Calculated properties

Compound, Space group, System, Method, Result
TiNbRuAl, "F4̄3m, No. 216", P = 2.5 GPa, rev-vdW-DF2, N(E) within ~0.2 eV of E_F 1.298 states/eV per atom; average electron speed at the Fermi level 2.504 10⁵ m/s
Ba₂SbVO₆, "P4/mmm, No. 123", alternating spin-up and spin-down (100) planes, DFT-PBE, largest local spin magnetic moment μ_spin 1.146 μ_B; energy difference E − E_FM (reference initialized as FM) 64.99 meV per V atom